Calculated properties

| Crystal | Space group | System | Functional | Result |
|---|---|---|---|---|
| Li2IrIn8 | P4/mmm | (102) surface | r²SCAN | work function 3.79 eV |
| Y4Ni3Ge | Pmm2 | - | r²SCAN | density 5.99 g/cm³; energy above competing phases 39 meV/atom; cohesive energy 4.82 eV/atom; states at Fermi level 0.72 per eV per atom |